In-Zn-O in the amorphous phase (In:Zn at. ratio 2:1), O atom (bonded to 2 In and 1 Zn; 3.90 Å from the defect) at interstitial H (charge -1; as a hydroxyl; nearest metals In at 2.5 Å, Zn at 2.6 Å, In at 2.7 Å, In at 2.9 Å and In at 2.9 Å) by r²SCAN (remark: not checked against measurements; a learned potential made the glass; it may ionize in a larger cell; metals trap two of the electrons, and in HSE06 such forms are almost never as stable as charge +1; includes a lasting rearrangement of the glass; without the cell's charged background, about 0.2 eV higher per unit of positive charge; with the core hole its sign may differ) → O 1s binding energy shift in the initial-state approximation, relative to the O mean in the pristine film 0.03 eV, O 1s binding energy shift in the initial-state approximation, relative to the same atom without the defect -0.03 eV
amorphous SiC:H with a hydrogen content of 42 at.% (simulation cell Si₄₀C₄₄H₆₀), reaction Si-H + NH3 → Si-NH2 + H2 of one molecule with one Si-H bond, at one 1.49 Å bond picked for a low transition state, with the attacked Si bonded to 1 H and 3 C, and the leaving H to 1 Si by PBE0-D3(BJ) on r2SCAN+rVV10 geometries (remark: the same calculation in r2SCAN+rVV10 missed its lab check on reaction energies; the glass is a bond-switching model) → net reaction energy (zero at infinitely separated molecule and glass, byproduct evolved as free gas, exothermic negative) -0.39 eV
a-InGaZnO₄, O atom (bonded to 1 In, 1 Ga and 2 Zn; 3.80 Å from the defect) at interstitial H (charge -1; as a hydroxyl; nearest metals Zn at 2.4 Å, Ga at 2.5 Å, Ga at 2.7 Å, Zn at 2.9 Å and Zn at 2.9 Å) by HSE06 on r2SCAN geometries (remark: such values missed their lab check; a learned potential made the glass; it may ionize in a larger cell; metals trap two of the electrons, and in HSE06 such forms are almost never as stable as charge +1) → oxygen-17 quadrupolar coupling C_Q -3.68 MHz
the aqueous cleavage of the Si-O bond of Si(OH)3-OSi(OH)3 (a cluster model of SiO2) by HF2⁻, 4 further explicit waters, etchant at 1 mol/L, associative path by ωB97M-V/SMD//B3LYP-D4 (remark: this method missed its lab check) → electronic energy of the reactant complex relative to the isolated reactants -79.7 kJ/mol, electronic energy of the first transition state (Si-F bond formation) relative to the separated reactants -46.8 kJ/mol, electronic energy change on forming the intermediate adduct from the isolated reactants -71.0 kJ/mol, electronic energy ΔE_el of the second TS (H transfer with rupture of the Si–O bond) referenced to the infinitely separated reactants -56.1 kJ/mol, E_el(product complex) − E_el(separated reactants) -87.5 kJ/mol
polar orthorhombic (Pca21) ZrO2 with Mo on 6.25% of the cation sites and compensating vacancies on 3.12% of the cation sites, stress-free, one quasi-random Zr29Mo2O64 cell, uniform polarization reversal with the polar and spacer layers swapping roles by PBEsol (remark: not checked against measurements; the saddle didn't fully converge; another path to the same state is lower) → transition-state energy for polarization switching, relative to the initial polar state 91.9 meV per formula unit
clean (110) facet of Mo, bis(tert-butylimido)bis(dimethylamido)molybdenum adsorbed on a full inhibitor layer of trimethoxy(propyl)silane (bound by Si(nPr)(OMe)3 → SiC5H13O2* + CH2O* + ½ H2; 2.0 per nm²), less one molecule per cell,, 1.54 nm² cell, gas at 10 Pa by transition-state theory on rev-vdW-DF2//r2SCAN+rVV10 (remark: not checked against measurements; it binds more strongly between the inhibitors; rates may be too high at low temperature; with estimated vibrations) → log10(equilibrium coverage) of the molecularly adsorbed species at 250 °C, as a fraction of sites and with reactions neglected -6.6
MoOI/MoSi₂(101̄1) (hexagonal phase, Si termination) by detailed balance with unit sticking on RPBE//rev-vdW-DF2 (remark: the same calculation in rev-vdW-DF2 missed its lab check on binding energies) → log10 of the thermal desorption rate constant k_des in s⁻¹ at 200 °C -23.4, log10 of the thermal desorption rate constant k_des in s⁻¹ at 300 °C -16.0, log10 of the thermal desorption rate constant k_des in s⁻¹ at 400 °C -10.9
a Si dangling bond (backed by one Ge, one O and one Si) near the interface of HfO2/SiO2 on Si0.75Ge0.25(001) strained to Si, 0.6 Å into the Si0.75Ge0.25 from interface 1, the upper (001) face of Si0.75Ge0.25 against SiO2, total charge 0, reaction: Si• + HCl → Si-Cl + H by HISS (remark: one path at one site in one model; the molecule starts bonded to another atom; the released atom ends up bonded, not free; an end point may not be fully relaxed; not checked against measurements) → IS energy referenced to the separated reactants, neutral dangling bond and gas-phase HCl -0.56 eV
V_O + N near the interface of a-Al₂O₃ on a-InGaZnO₄, 2.5 Å into the amorphous InGaZnO4 from interface 2 by HSE06 (remark: one site in one model; a metastable level; includes a wider rearrangement of the stack; this method missed its lab check) → E_t − E_v (0/-1), a-InGaZnO₄ 1.29 eV
gas-phase dissociative electron attachment e⁻ + Si(allyl)F3 → Si(allyl)F2⁻ (rearranged) + F by ωB97M-V//ωB97X-D3(BJ) (remark: not checked against measurements) → 0 K thermochemical limit for the reaction 5.07 eV
amorphous In-Ga oxide (In:Ga = 1:5), In atom (neighbours O at 2.07, 2.08, 2.13, 2.15 and 2.15 Å; nearest metal Ga at 2.93 Å; 3.0 Å from the defect) at an O vacancy (charge +2; the missing O was bonded to 2 In and 2 Ga; nearest metals Ga at 2.0 Å, In at 2.4 Å, In at 3.0 Å, Ga at 3.1 Å and In at 3.3 Å) by r2SCAN ΔSCF (remark: not checked against measurements; a learned potential made the glass; includes a lasting rearrangement of the glass; without the cell's charged background, about 0.2 eV higher per unit of positive charge) → core-electron binding energy shift ΔCEBE of In 3d from the In mean in the defect-free film 0.38 eV
4H-SiC:Ga (P63mc, [Ga] = 1.0×10²¹ cm⁻³, 2.08% of C sites), periodic array of neutral dopants, site beside 4 Si (hexagonal), at the undoped r2SCAN lattice, site symmetry 3m, no spin-orbit coupling by HSE06 on r2SCAN geometries (remark: not checked against measurements; another form is close in energy, and other methods may prefer it) → minority-spin energy shift of the lowest split CBM component (doped minus undoped) -0.106 eV, spectral weight w of the lowest-lying sublevel of the minority-spin conduction-band edge 29 %, doping-induced shift of the second-lowest level of the split conduction band edge (minority spin) 0.056 eV, CBM spectral weight in the second lowest of its split levels (minority spin) 65 %